compound & symmetry & theory & ΔE$_f$ [eV per atom] \\
\hline
Hg$_6$S$_5$Se & Pmm2 & PET-MAD-S 1.6 (machine-learned potential) & -0.23 \\